First-principles data

With r²SCAN, we obtain for Li2Ta5NbO16 [Pc] a heat of formation of -3.01 eV atom⁻¹.